DFT results

SrZn3Ga2 in C2/m, monoclinic by r2SCAN -> Vzz(Sr) 0.45 ×10²¹ V/m², EFG asymmetry parameter η at the Sr site 0.70, absolute value of the nuclear quadrupole coupling constant of strontium 3.34 MHz, highest Sr NQR frequency 0.534 MHz
SrCaMgAs2 in Cmc21 by r2SCAN+rVV10 -> Vzz(Sr) 4.47 ×10²¹ V/m², EFG asymmetry parameter η at the Sr site 0.37, absolute value of the nuclear quadrupole coupling constant of strontium 33.0 MHz, highest Sr NQR frequency 5.43 MHz, Vzz(Ca) 1.69 ×10²¹ V/m², EFG asymmetry parameter η at the Ca site 0.14
Ta3Nb2W4 in C2/m, monoclinic by r2SCAN -> Vzz(Nb) 2.75 ×10²¹ V/m², EFG asymmetry parameter η at the Nb site 1, absolute value of the nuclear quadrupole coupling constant of niobium 21.3 MHz, highest Nb NQR frequency 3.25 MHz
ZrCuAs2 in P4/nmm by r2SCAN -> Vzz(Zr) -0.13 ×10²¹ V/m², EFG asymmetry parameter η at the Zr site 0.00, absolute value of the nuclear quadrupole coupling constant of zirconium 0.543 MHz, highest Zr NQR frequency 0.163 MHz, Vzz(Cu) 0.55 ×10²¹ V/m², EFG asymmetry parameter η at the Cu site 0.00